Computed values

* CH₃Cl adsorbed on CoSi₂(110) exposing both Co and Si atoms: rev-vdW-DF2 shortest bond from adsorbate Cl to surface Co 2.40 Å, C-H bond length within the adsorbate 1.09 Å, C-Cl bond length within the adsorbate 1.81 Å
* atomic Cl adsorbate/Co(0001) system: rev-vdW-DF2 shortest bond from adsorbate Cl to surface Co 2.33 Å
* SiCl₃F adsorbed on CoSi(100) exposing both Co and Si atoms: rev-vdW-DF2 shortest bond from adsorbate Cl to surface Co 2.44 Å, F-Si bond length within the adsorbate 1.59 Å, longest Si-Cl bond length within the adsorbate 2.07 Å